Calculations on a neutral Sc vacancy (10-fold site) in Sc2CoSi2 (C2/m) (30-atom cell) with hybrid DFT (HSE06) yield a density of states within about 0.4 eV of the Fermi energy of 0.460 states/eV per atom. Calculations on the v_Sr⁰ defect in tetragonal Sn2NiSrGe (#107) (25 atoms/cell) with DFT (PBEsol) yield a density of states within about 0.4 eV of the Fermi energy of 0.393 states/eV per atom.